PdGa (P213) by PBE0 => lattice constant a 4.910 Å; vs experimental value: a = 4.896 Å (cubic P2_13, single crystal, single-crystal X-ray diffraction)